Simulation summary

adlayer of MoCp on Mo(321), A = 1.67 nm² by r2SCAN+rVV10//rev-vdW-DF2 (remark: not checked against measurements; at best metastable in rev-vdW-DF2) => mean formation energy per adsorbate (3.0 per nm², against Mo(s), CH4(g) and H2(g)) 4.38 eV